Simulation summary

- Hf$_{2}$VSi$_{2}$Ge [No. 65]: DFT (LDA) DOS near E$_{F}$ (about ±0.2 eV) 0.744 states/eV per atom